Simulation summary

Formula; Space group; System; Method; Remark; Substitution energy [eV]
Mg6Si2N; Fm-3m; Co replacing Mg, 1-in-48 replacement; r2SCAN+rVV10; doubtful; 1.37
Pd5Sn7; I4mm; As substituting for Sn (site 2 of 3), 1 in 21; PBEsol; -; 0.50